Simulation summary

vdW-DF-cx run on 1T-titanium diselenide, -0.5% (0001) biaxial strain finished: lowest Γ-point phonon frequency excluding acoustic modes (imaginary reported as negative) = 139.2 cm⁻¹
DFT (LDA) run on ReIrCu2N6 (R-3), external pressure of 12 GPa finished: density of states within about 0.2 eV of the Fermi energy = 0.544 states/eV per atom